Calculated properties

Sc3RuSi3 (C2/m, monoclinic) / r2SCAN meta-GGA / electrons per atom (filled shells, Sc 3d) 1.9 / band centre from the Fermi level (filled shells, Sc 3d) -1.82 eV / electrons per atom (filled shells, Ru 4d) 7.6 / band centre from the Fermi level (filled shells, Ru 4d) -2.70 eV / electrons per atom (filled shells, Si 3p) 3.1 / band centre from the Fermi level (filled shells, Si 3p) -3.18 eV
CaLa2Cr2Ti2O12 (C2, monoclinic) / HSE06 hybrid DFT / calculated band gap 1.75 eV